With r²SCAN+SOC, we obtain for As-site Si (Si(As)) (9-fold site) in Rh6SrAs4 (P-6m2, hexagonal) (1 of 12 replaced) a N(E) within ~0.4 eV of E_F of 0.450 states/eV per atom.
Calculations on Ag2AuPt (Pmm2, orthorhombic) with DFT-r2SCAN yield a N(E) within ~0.4 eV of E_F of 0.343 states/eV per atom.
Calculations on a neutral Au vacancy (V(Au)) in CuAu2Y3Mg3 (P31m, trigonal) (cell size N_atoms = 27) with DFT-PBEsol yield a N(E) within ~0.4 eV of E_F of 0.772 states/eV per atom.
Calculations on SnCo3Nb2 (P6_3/mmc, hexagonal) with PBEsol+SOC yield a N(E) within ~0.4 eV of E_F of 1.389 states/eV per atom.
With BEEF-vdW, we obtain for Mg-site Pb (Pb(Mg)) in InTi4MgC2 (P-6m2, hexagonal) (1 of 4 replaced) a N(E) within ~0.4 eV of E_F of 0.568 states/eV per atom.
Calculations on a neutral Sc vacancy (V(Sc)) (4-fold site) in Sc5Si2Sb (Fmmm, orthorhombic) (cell size N_atoms = 32) with r²SCAN+SOC yield a N(E) within ~0.4 eV of E_F of 1.008 states/eV per atom.
With DFT (LDA), we obtain for Ga3Zn2Ca (P6/mmm, hexagonal) a N(E) within ~0.4 eV of E_F of 0.335 states/eV per atom.
Calculations on Y-site Sr (Sr(Y)) in Ag2YSi2 (I4/mmm, tetragonal) (1 of 5 replaced) with HISS yield a N(E) within ~0.4 eV of E_F of 0.187 states/eV per atom.
With HISS, we obtain for Mn substituting for Ni (next to 9 Ni and 3 Si) in Ni5Si (P-62m) (1 in 30) a N(E) within ~0.4 eV of E_F of 0.236 states/eV per atom, a spin polarization near E_F of -2.29 % and a maximum site-projected spin moment of 4.007 Bohr magnetons.
Calculations on Mo-site Pb (Pb(Mo)) in PdMoHf2 (P4/mmm, tetragonal) (1 of 8 replaced) with DFT-PBEsol yield a N(E) within ~0.4 eV of E_F of 0.694 states/eV per atom.
With DFT-PBEsol, we obtain for La2Pt6Zn (P-3m1) a N(E) within ~0.4 eV of E_F of 0.394 states/eV per atom.
Calculations on GaPdU (P-62m, hexagonal) with DFT-HSE06 yield a N(E) within ~0.4 eV of E_F of 0.423 states/eV per atom, a spin polarization near E_F of 2.48 % and a maximum site-projected spin moment of 2.078 Bohr magnetons.